## tetragonal indium bismuthide in #129, (100) slab, slab thickness = 12.4 Å
PBEsol results
remark: doubtful
density of states within about 0.2 eV of the Fermi level: 0.569 states/eV per atom